Computed values

trigonal TlNb(AsO4)2 [P-3m1] by r2SCAN => mean Bader basin volume (Tl) 30.8 Å³, mean Bader basin volume (Nb) 8.8 Å³, mean Bader basin volume (As) 8.1 Å³, mean Bader basin volume (O) 17.0 Å³
Ca3WN4 [Pmn21] by r2SCAN => mean Bader basin volume (Ca) 13.3 Å³, mean Bader basin volume (W) 12.8 Å³, mean Bader basin volume (N) 19.7 Å³
YScAu2 [P4/mmm] by r2SCAN => mean Bader basin volume (Y) 15.7 Å³, mean Bader basin volume (Sc) 11.0 Å³, mean Bader basin volume (Au) 28.9 Å³
tetragonal potassium rhenium hydride K3ReH8 [I-42m] by r2SCAN => mean Bader basin volume (K) 21.5 Å³, mean Bader basin volume (Re) 16.3 Å³, mean Bader basin volume (H) 9.5 Å³
CuCo5Te8 [F-43m] by r2SCAN => mean Bader basin volume (Cu) 16.9 Å³, mean Bader basin volume (Co) 12.9 Å³, mean Bader basin volume (Te) 28.1 Å³
monoclinic actinium nickel scandium oxide Ac2NiScO6 [C2/m] by r2SCAN+U => mean Bader basin volume (Ni) 7.4 Å³, mean Bader basin volume (Sc) 7.8 Å³, mean Bader basin volume (Ac) 20.2 Å³, mean Bader basin volume (O) 12.2 Å³
ZrGaSi [Cmcm] by r2SCAN => mean Bader basin volume (Zr) 14.4 Å³, mean Bader basin volume (Ga) 18.5 Å³, mean Bader basin volume (Si) 19.4 Å³
orthorhombic intermetallic YRh2Pt3 [Cmmm] by r2SCAN => mean Bader basin volume (Y) 14.8 Å³, mean Bader basin volume (Pt) 18.8 Å³, mean Bader basin volume (Rh) 16.7 Å³
C36 HfFe2 [P63/mmc] by r2SCAN => mean Bader basin volume (Hf) 14.5 Å³, mean Bader basin volume (Fe) 14.6 Å³
triclinic Co3O2F4 [P-1] by r2SCAN+U => mean Bader basin volume (Co) 8.3 Å³, mean Bader basin volume (O) 12.8 Å³, mean Bader basin volume (F) 12.0 Å³
monoclinic manganese scandium sulfide MnSc2S4 [C2/m] by r2SCAN => mean Bader basin volume (Mn) 11.5 Å³, mean Bader basin volume (Sc) 10.1 Å³, mean Bader basin volume (S) 27.5 Å³
hexagonal magnesium copper phosphide MgCuP [P-62m] by r2SCAN => mean Bader basin volume (Mg) 5.6 Å³, mean Bader basin volume (Cu) 13.7 Å³, mean Bader basin volume (P) 24.4 Å³